Simulation summary

formula; symmetry; case; method; final number of aluminum vacancies (V_Al); final number of arsenic vacancies (V_As); number of displaced atoms remaining (interstitial, off-site or antisite); like-atom replacement count; final displacement of the primary knock-on atom [Å]
AlAs; F-43m; recoiling Al atom, bonded to 4 As, 144-atom cell at 0 K, kicked along [0.34 0.92 -1], 49° from pointing at a bonded neighbour, on a line that passes 1.0 Å from the Al atom 3.9 Å ahead, one trajectory after a recoil of 9.95 eV; r2SCAN molecular dynamics; 1; 0.00; 1; 0.00; 4.8